When MnFe11Co4Pd2Ni2 [I4mm] is calculated with DFT (r2SCAN), the DOS near EF (about ±0.4 eV) is 0.595 states/eV per atom, the spin polarisation in the vicinity of the Fermi level is -55.17 % and the highest spin magnetic moment among all atomic sites is 3.360 μB.

We ran DFT-LDA on BiTh [Imma, no. 74] and found that its DOS near EF (about ±0.4 eV) is 1.000 states/eV per atom.

We ran HSE03+SOC on Ni4W3NbGe4 [Pm, no. 6] and found that its theoretical energy band gap is 0.0 eV.

We ran PBEsol+DMFT on MnBa2B2O6 [R-3m, no. 166] (remark: not the ground state) and found that its largest screened d-shell local moment in the paramagnetic phase is 4.845 μB and its instantaneous d-shell moment (maximum over sites) is 4.860 μB.

When Fe5Ga2Sn [I4/mmm] is calculated with DFT (PBEsol), the volumetric mass density is 8.961 g/cm³, the mean nearest-neighbor separation is 2.469 Å, the unit cell dimension a is 4.227 Å, the length of lattice vector c is 11.15 Å and the avg. NN distance at the Sn site (8 neighbors) is 2.581 Å.

When Pb3BaS4 [Cmmm, no. 65] is calculated with PET-OMat-S (machine-learned potential) (remark: without LO-TO splitting), the ω_max(Γ) is 241 1/cm.

We ran DFT-LDA on TaFeTe3 [P2_1/m, no. 11] (no spin) and found that its DOS near EF (about ±0.2 eV) is 0.765 states/eV per atom.

When Sn2AuCuLa [I-4m2, no. 119] is calculated with DFT (r2SCAN), the theoretical energy band gap is 0.0 eV.